Simulation summary

Within GGA-PBEsol, Ba2HfS4 (barium hafnium sulfide) (I4/mmm, #139) is found to have an absorption edge at α = 10 μm⁻¹ of 2.131 eV, a reflectivity R(λ = 589 nm) of 28.43 %, a n at 589 nm of 3.212, an Im(ñ) at 589 nm of 0.460, a n at 193 nm of 2.201 and an Im(ñ) at 193 nm of 1.579.